Calculated properties

When the etch step (*Ge)(*GeF)GeF2 + HCl(g) → (*Ge)GeClF2 + *GeHF (HCl breaking the Ge-Ge chain bond; once the site has reacted with 1 F2) on Ge(110), with one F on each top Ge atom (1.36 nm² cell) is calculated with HSE06-D3(BJ)//r²SCAN+rVV10 (remark: its k-points omit Γ, so the gap may be too wide), the computed pre-reaction bandgap of the thin slab with surface states is 2.37 eV, the HOMO level of the slab before the etch step (E_vac = 0) is -7.92 eV, the E_LUMO − E_vac of the slab before reaction is -5.55 eV, the computed HOMO–LUMO gap of the thin slab at the transition state, including surface states is 1.21 eV and the computed bandgap of the thin slab with surface states in the adsorbed-product configuration is 2.27 eV. When gaseous Ga(OH)3 (name: trihydroxogallium) is calculated with binary-encounter-Bethe (BEB) theory on G0W0 levels//ωB97X-D3(BJ) (remark: not checked against measurements), the Maxwell-averaged electron ionisation rate coefficient ⟨σv⟩ at Te = 2 eV is 9.4e-17 m³/s, the Maxwell-averaged electron ionisation rate coefficient ⟨σv⟩ at Te = 3 eV is 1e-15 m³/s, the Maxwell-averaged electron ionisation rate coefficient ⟨σv⟩ at Te = 5 eV is 8.2e-15 m³/s and the Maxwell-averaged electron ionisation rate coefficient ⟨σv⟩ at Te = 10 eV is 4.9e-14 m³/s. We ran HSE06 on r²SCAN geometries on a Zn atom (bonded to 4 O; 3.99 Å from the defect) at interstitial H (charge -1; as H on metal; nearest metals Zn at 1.6 Å, Ga at 1.8 Å, In at 3.1 Å, In at 3.3 Å and In at 3.3 Å) in amorphous In-Ga-Zn oxide (In:Ga:Zn = 3:1:1) (remark: such values missed their lab check; a learned potential made the glass; usually not the lowest form at this charge) and found that its C_Q (e²qQ/h) of ⁶⁷Zn is 23.2 MHz. When Cr on Ge's site in rutile GeO2 (P42/mnm) (charge 0, spin 1, about D2h symmetry, nucleus: Ge with 6 O at 1.86 to 1.91 Å, 2.87 Å from the atom with the most spin, mean of 2 alike) is calculated with PBEsol on HSE06 geometries (remark: the sign means little, as η is near 1), the CQ(⁷³Ge) is 15.5 MHz. We ran binary-encounter-Bethe (BEB) theory on G0W0 levels//ωB97X-D3(BJ) on gaseous AgCl(N2) (name: chloro(dinitrogen)silver) (remark: not checked against measurements) and found that its electron-impact total ionization cross section (TICS) at 70 eV is 12.2 Å², its electron-impact total ionization cross section (TICS) at 100 eV is 12.0 Å², its electron-impact total ionization cross section (TICS) at 200 eV is 9.91 Å², its electron-impact total ionization cross section (TICS) at 500 eV is 6.05 Å² and its electron-impact total ionization cross section (TICS) at 1000 eV is 3.73 Å². We ran DFT (PBEsol) on platinum at the commensurate interface between Cu(111) and the Ta-terminated (0001) surface of trigonal Ta₂N (0.72 nm² of interface per solute atom, surface cell ratio 13:9, relative rotation 13.9°, residual Ta₂N strain -1.2% / -1.2%) (remark: the same calculation in r2SCAN missed its lab check; an idealized interface, with no sites tried inside the Ta2N; the conductor would break within itself first) and found that its ΔW_sep per solute atom (Rice-Wang), solute on the Cu fracture surface, negative for embrittlement is 0.22 eV. We ran HSE06 on r²SCAN geometries on an In atom (bonded to 5 O; 3.73 Å from the defect) at an O vacancy with one H 2.1 Å away (charge -1; as H on metal; the missing O was bonded to 2 In and 1 Ga; the metals nearest to the vacant site are Ga at 1.6 Å, In at 2.0 Å, In at 2.2 Å, In at 3.7 Å and Ga at 3.7 Å) in In-Ga-O in the amorphous phase (In:Ga at. ratio 1:1) (remark: such values missed their lab check, which had only other elements; a learned potential made the glass; it may ionize in a larger cell; metals trap two of the electrons, and in HSE06 such forms are almost never as stable as charge +1) and found that its ¹¹⁵In quadrupolar coupling constant C_Q is 245 MHz. When CO₂ adsorbed on Ir(211) already carrying 9.1 O adatoms per square nanometre (simulation cell of 1.09 nm² in the surface plane) is calculated with rev-vdW-DF2 (remark: this method missed its lab check on clean surfaces; the layer has a lower arrangement that the search missed; the search may have missed a lower arrangement of the layer), the Ead (negative = bound) is -0.26 eV.